Calculated properties

At the r²SCAN+rVV10 level, amorphous HfO2 with 5.0 HBr nm⁻² adsorbed on the clean surface (1.20 nm² surface cell) (remark: a rebuilt layer, which a real surface needn't reach; from a provisional projection; one patch of a glass that a learned potential made) shows a mean H-O ICOHP for added hydrogen bonded to 1 O of -9.05 eV.
At the harmonic transition-state theory on r²SCAN+rVV10//rev-vdW-DF2 level, CHCHC(C)CHCH(ads) → CHCHCCHCH(ads) + C(ads) on HfSi(210) with Si termination, indexed with axes b < c < a (remark: the same calculation in rev-vdW-DF2 missed its lab check on barriers; the surface itself rearranges) shows a log10 k_fwd (s⁻¹) at 200 °C of 3.5, a log10 k_fwd (s⁻¹) at 300 °C of 5.2, a log10 k_fwd (s⁻¹) at 400 °C of 6.4 and a common logarithm of the rate constant of the back reaction in s⁻¹ per site, at 300 °C and unit coverages of 6.6.
At the DFT-LDA level, a rutile TiO2 supercell (16 formula units) with 1 B substituting for Ti and 1 F for O (lowest-energy ordering found, stress-free lattice, symmetry P1, ideal rutile axes chosen so that a ≤ b, single domain, mechanically clamped response at 0 K) (remark: the same calculation in r2SCAN+rVV10 missed its lab check; the rutile cell can't hold a distortion that may lower it; the cell is polar, so this may be a frozen ferroelectric's response; undoped rutile TiO2 comes out much too soft) shows a lowest principal static dielectric constant of 92.2, an intermediate principal static relative permittivity of 98.9 and a static relative permittivity εr (maximum principal value) of 148.
At the RPBE//r²SCAN+rVV10 level, the ligand transfer F* + Al(CH3)3 → CH3* + AlF(CH3)2, which hands CH3 to a top Zr atom (originally bonded to 6 F; already with 1 CH3 in place of as many F) on beta-ZrF4 (100) (1.54 nm² surface cell) (remark: not checked against measurements; the product has a lower form) shows an energy change of reaction, separated reactants to products after desorption of 0.88 eV and a desorption energy of the gaseous reaction product of 0.07 eV.
At the transition-state theory on HSE06-D3(BJ)//r²SCAN+rVV10 level, the etch step (*O)SiF3 + CF3(g) → *O• + SiF3(CF3)(g) (CF3• breaking the last Si-O back bond, from the Si side; once the site has reacted with 1 HF) on amorphous SiO2 with 4.1 F per nm² (at a site where one Si atom starts bonded to F at 1.56, F at 1.56, F at 1.57, O at 1.60 Å, 1.45 nm² cell) (remark: this method missed its lab check on barriers; one patch of a glass that a learned potential made; one site of one small amorphous model; semilocal DFT tends to lower or remove radicals' barriers; the surface is metastable, as it has a lower form) shows a log10(rate/s⁻¹) per free site, from the gas at 1 Torr and 25 °C of -44.6, a log10(rate/s⁻¹) per free site, from the gas at 1 Torr and 250 °C of -24.9, a log10(rate/s⁻¹) per free site, from the gas at 1 Torr and 600 °C of -14.1, a log10 of the unimolecular rate constant in s⁻¹ at 25 °C, adsorbed state to transition state of -37.8, a log10 of the unimolecular rate constant in s⁻¹ at 250 °C, adsorbed state to transition state of -16.6 and a log10 of the unimolecular rate constant in s⁻¹ at 600 °C, adsorbed state to transition state of -5.4.
At the DD-RSH-CAM level, Pt_{i} in normal spinel magnesium aluminate (remark: a lower state may be missing; this method missed its lab check on levels) shows a zero-phonon line for electron capture in charge state +2 of 4.66 eV, a relaxation energy for electron capture in charge state +2 of 2.67 eV, an average phonon energy ⟨ħω⟩ for electron trapping at a defect of charge +2 of 63 meV, a S (Huang–Rhys, lower bound) for e⁻ capture at q = +2 of 42.1, a classical electron capture barrier for charge state +2 of 0.37 eV and a peak photon energy emitted if electron capture by the +2 charge state is radiative of 2.00 eV.
According to GGA-PBEsol, the band of the umbrella of CH3 bonded to Si (one mode per cell) at the reacting site after the step SiH3CH3(g) → SiH2CH3* + H* (at the two atoms of one dimer (bare Si and bare Si)) on clean Si0.25Ge0.75(001)-2×1 (2.5 nm² cell) (remark: not checked against measurements; the product may have lower forms) has an infrared intensity per cell for polarization perpendicular to the surface of 0.5 km/mol.
At the r²SCAN level, an O atom (bonded to 3 In and 1 Zn at 2.12 to 2.35 Å) in amorphous In-Zn oxide (In:Zn = 5:1) (defect-free, quenched sample 4) (remark: such values missed their lab check; a learned potential made the glass) shows a C_Q(¹⁷O) of -3.32 MHz and an asymmetry parameter of the nuclear quadrupole interaction of 0.57.
According to ωB97X-D3(BJ), the gas-phase ligand exchange WH2Cp2 + Al(N(CH3)2)3 → WH(N(CH3)2)Cp2 + AlH(N(CH3)2)2 has an entropy of the singlet transition state relative to the separated reactants at 298 K and 1 bar of -206.3 J/(mol K) and a ΔZPE‡ (singlet, relative to separated reactants) of 0.8 kJ mol⁻¹.
At the RPBE on rescaled r²SCAN geometries level, a single F atom inserted into amorphous W4N (average over simulation cells, zero-point energy not included) (remark: not checked against measurements; a most stable site has a host atom moved to another place, and a lower one may have been missed; the glass itself settled at a site, which makes this unsure; a cell of the glass isn't fully settled; a learned potential made the glass) shows a dissolution energy per atom from gaseous F2 at the most stable site of -1.74 eV.
At the r²SCAN with half a core hole level, an O atom (neighbours Ga at 1.92 Å (which has 5 O), In at 2.09 Å (5 O), In at 2.16 Å (6 O), In at 2.47 Å (5 O); 3.69 Å from the defect) at an O vacancy (charge +2; the missing O was bonded to 2 In and 2 Ga; nearest metals In at 2.2 Å, Ga at 2.2 Å, Ga at 2.3 Å, In at 2.4 Å and In at 3.0 Å) in a-InGaZnO (In:Ga:Zn = 3:2:1) (remark: such values missed their lab check; a learned potential made the glass; includes a lasting rearrangement of the glass) shows an E_onset(with defect) − E_onset(without defect) for the same atom's O K-edge absorption of -0.53 eV and a defect-induced shift of the same atom's O K-edge absorption centroid of 0.43 eV.
At the HSE level, the (v_{F}–Y_{Ca}) defect complex in CaF2 (calcium fluoride) (#225) (lowest-energy configuration for each charge state) (remark: the supercell may bias an open shell's anisotropy; not checked against measurements) shows a one third of the trace of the isotropic elastic dipole tensor, Tr(P)/3, in the +1 charge state with the Fermi energy at the valence-band edge (positive if the defect expands the lattice) of 0.0 eV.
At the r²SCAN level, one impact of a neutral 50 eV Ar atom on Si(100)-(2×1), with one Br on each dimer atom (incident along the normal, on a line that passes 0.93 Å from Br 2.1 Å above the top and 0.70 Å from Si at the top, slab at 0 K) (remark: not checked against measurements; one trajectory, not a mean) shows a net energy change of the relaxed slab plus any departed species at rest, relative to the pristine slab and the free projectile of 6.33 eV.
At the r²SCAN+rVV10 level, a top Al atom (originally bonded to 6 F) carrying 2 N2H4 on sixfold-coordinated site on the α-AlF3 (01-12) surface (1.92 nm² surface cell) (remark: a state may be metastable) shows a q_Bader(Al) of 2.61 e, a total Bader charge of the ligands of 0.10 e, a displacement of the Al atom toward the vacuum of 1.40 angstrom, a length of the shortest bond between Al and a surface atom of 1.83 angstrom and a remaining back-bond count of the Al atom to the surface of 3.
At the rev-vdW-DF2 level, the surface reaction SiH3Cl* → SiH3* + Cl* over NiSi(111) (Ni/Si termination) at an iPr-dad coverage of 0.6 per nm² (1.54 nm² cell, iPr-dad: 1,4-diisopropyl-1,4-diazabutadiene) (remark: not checked against measurements; an adsorbed state may be short-lived) shows a reaction energy at infinite separation of the adsorbed species of -1.41 eV.
At the rev-vdW-DF2//r²SCAN+rVV10 level, W(CO)6 adsorbed on bare Si0.5Ge0.5(100), with buckled dimers (p(2×2)) (coverage 0.82 per nm², intact) (remark: the same calculation in r2SCAN+rVV10 missed its lab check; one random arrangement of the alloy) shows an electronic adsorption energy ΔE_ads, exothermic negative of -0.44 eV.
At the harmonic transition-state theory on r²SCAN+rVV10//rev-vdW-DF2 level, the decomposition of surface-bound SiH3CH3 to surface-bound SiH2CH3 and H on Si-terminated IrSi(011) (b < a < c) bearing an F precoverage of 5.1 per nm² (surface cell area 1.57 nm²) (remark: the same calculation in rev-vdW-DF2 missed its lab check on clean surfaces' barriers; any barrier to entering the layer is left out) shows a log10 γ (reaction probability per gas-phase collision with the surface, no blocking by the layer, 300 °C) of 0.0.
At the r²SCAN+rVV10 level, the band of the O-H stretch of weakly hydrogen-bonded OH bonded to Ga and In (one mode per cell) at the reacting site after the step O-SiH2(NEt2)* + H2O → O-SiH2(OH)* + HNEt2 (earlier: SiH2(NEt2)2 binds at O-H and loses NEt2 as HNEt2) on amorphous InGaZnO4 surface model (OH coverage = 6.9 nm⁻²) (cell area 1.2 nm²) (remark: one small patch, and a learned potential made the glass; the product may have lower forms) shows an average length of the stretching bonds of 0.967 angstrom, a Cartesian interatomic force constant along the bond of 47.0 eV/Å² and a hydrogen-bond length from H to H of 1.97 Å.
At the r²SCAN level, a Ga atom (bonded to 4 O; 2.48 Å from the defect) at interstitial H (charge -1; as a hydroxyl; nearest metals Ga at 2.4 Å, Ga at 2.5 Å, Ga at 2.6 Å, Ga at 2.6 Å and Ga at 2.9 Å) in a-Ga2O3 (remark: not checked against measurements; a learned potential made the glass; metals trap two of the electrons; includes a lasting rearrangement of the glass; without the cell's charged background, about 0.2 eV higher per unit of positive charge; with the core hole its sign may differ) shows an initial-state Ga 1s core-level binding energy shift relative to the Ga average in the defect-free film of -0.31 eV and a change in the atom's initial-state Ga 1s binding energy on introducing the defect of -0.06 eV.
At the r²SCAN level, the O atom (of those within 4 Å) whose 1s level changes most at an O vacancy holding one H (charge +1) in a-InGaZnO (In:Ga:Zn = 4:1:1) (remark: such values missed their lab check; a learned potential made the glass; some sites include a lasting rearrangement of the glass) shows a mean abs(C_Q) of ¹⁷O bonded to 3 In and 1 Zn (3 sites) of 2.11 MHz and an average of abs(C_Q) for oxygen-17 over the 4 sites where it is bound to 4 In of 2.03 MHz.
At the r²SCAN on r²SCAN+rVV10 geometries level, an N atom (bonded to 2 C and Si; one of 2 alike) of intact adsorbed SiH2(NMe2)2 on (2×2)-O_fcc/Ir(111) at θ_O = 0.25 (surface concentration Γ = 0.98 nm⁻²) (remark: at best metastable, as a reacted form is lower) shows a Bader charge on N in the ground state of -1.56 e, a q_Bader(N) with the core hole (hole charge included) of -1.33 e and a gain in QTAIM electron population of the adsorbate due to the core hole (exaggerates the charge transfer) of 0.44.
According to r²SCAN+rVV10, polar orthorhombic (Pca21) Hf0.5Zr0.5O2 with C on 1.56% of the anion sites and compensating vacancies on 1.56% of the O sites (fully relaxed, single Hf16Zr16CO62 SQS) has a mass density of 8.208 g/cm³ and an effective polar phonon frequency ω_eff of 298 cm^-1.
At the HSE level, Ga_{C} in diamond (carbon) (charge +1, spin 1, about C3v symmetry, nucleus: C with 4 C at 1.52 to 1.55 Å, 2.34 Å from the atom with the most spin, mean of 3 alike) (remark: probably depends on the cell's size) shows an A_iso(¹³C) of 5.79 MHz, an axial component b of the carbon-13 hyperfine tensor (A∥ = a + 2b) of 2.23 MHz, a net unpaired spin inside the atomic Voronoi polyhedron of 0.031 electrons, a s-orbital spin population in the atom's PAW sphere of 0.002 electrons and a l = 1 component of the spin population in the atom's PAW sphere of 0.023 electrons.
At the r²SCAN level, an O atom (bonded to 1 In and 3 Ga at 1.85 to 2.29 Å) in amorphous oxide of In and Ga in the atomic ratio 1:5 (sample 8, generated by quenching, no defect introduced) (remark: such values missed their lab check; a learned potential made the glass; the sign means little, as η is near 1) shows a C_Q(¹⁷O) of 3.07 MHz and an asymmetry parameter of the nuclear quadrupole interaction of 0.99.